| compound | space group | case | functional | result |
|---|---|---|---|---|
| GaAlSb2 | P-4m2 | - | DD-r2SCANH with spin-orbit coupling | calculated band gap 0.8 eV |
| YMoO3 | Pnma | neutral Mo vacancy, Mo-rich | r2SCAN+U | formation energy 2.7 eV |
| Hf12ZrN7 | R-3 | - | PBEsol | shear modulus 79 GPa; Young's modulus 207 GPa |
| SbSe2 | R-3m | - | r2SCAN+D4 | shear modulus 17 GPa; Young's modulus 44 GPa |